Computed values

Formula	Symmetry	Case	Functional	Remark	Result
YRu2Si2	I4/mmm	(100) facet, 4.1 Å film	PET-MAD-S 1.6 (machine-learned potential)	-	surface energy 2.36 J/m²
Hf2ZrTiN4Br4	Fmm2	-	r²SCAN+D3(BJ)	-	lattice constant a 7.039 Å; lattice constant b 8.099 Å; lattice constant c 17.18 Å; density 5.912 g/cm³; mean distance to the nearest neighbour 2.267 Å; mean spacing of the layers 8.590 Å
PtCuAl4	Cmme	(110) facet, 6.7 Å film	r2SCAN	-	work function 4.50 eV
InSe	R3m	sheet, 3 layers	PBE0@PBE	-	ionization potential 6.13 eV
CsCNO	Pnma	-	PBEsol	-	formation energy -0.99 eV per atom
CeZnSbO	P4/nmm	-	PBEsol	-	volume 19.6 Å³ per atom
Hf3S5Se	P3m1	bismuth substitutional on sulfur (Bi_{S}) (site 4 of 5), 5% Bi	PBE+D3(BJ)	-	lattice constant a 3.611 Å; lattice constant c 17.83 Å; mean distance from the doped site to its 3 nearest neighbours 2.987 Å; change in volume per atom 1.878 %
PbSiC2	P6_3mc	(11-20) facet, 8.5 Å film	SevenNet-l3i5 (machine-learned potential)	-	surface energy 0.84 J/m²
ThPt2Si2	Immm	neutral platinum vacancy defect (Vac_{Pt}), under -1.2% of biaxial strain in the (100) plane, 25-atom cell, from the pure elements	PBEsol	-	formation energy 1.52 eV
TiSTe	-	chlorine substitutional on sulfur (Cl_{S}) in a sheet, under +3% of biaxial strain in its plane, 1 in 12	PBEsol	doubtful	work function 5.03 eV
gold	Fm-3m	silver at a substitutional site (Ag_{Au}), 1 in 27	PBE	-	substitution energy -0.19 eV
Pt2GeSi	-	film, in (001) orientation,, about 11 Å thick (on the ordered crystal's own axes), with Pb for the outermost Si	r2SCAN	-	work function 3.87 eV
Cd2SeTe	P3m1	(11-20) facet, 8.9 Å film	PBEsol	-	ionization potential 5.59 eV
2H-tungsten diselenide	-	vanadium substitutional on tungsten, under -0.5% of biaxial strain in the (0001) plane, 25% V	LDA+U	-	net spin moment of the cell 1.002 μB; largest spin moment on one atom 1.271 μB
TaMoS4	Pmmn	sheet, 1 layer	r²SCAN+rVV10	-	work function 6.11 eV
TiVP4O14	P1	-	HSE03	doubtful: it includes the strain energy of another functional's geometry	energy of mixing from VP2O7 and TiP2O7 in the P21 structure 0.755 meV/atom